First-principles data

Crystal; Method; Remark; Thermodynamic threshold energy at 0 K [eV]
the gas-phase ion-pair formation e⁻ + SnMe(NMe2)3 → SnMe(NMe2)2⁺ + NMe2⁻ + e⁻; ωB97M-V//ωB97X-D3(BJ); not checked against measurements; 8.14